Simulation summary

PBEsol + dilute-defect thermodynamics gives Al6Re (Cmcm) (0.2 at.% excess Re) (remark: the same calculation in r2SCAN missed its lab check on diffusion in compounds; a lower path may exist) an effective activation energy of Re interstitial diffusion along the c axis at 300 °C (formation + migration) of 2.80 eV.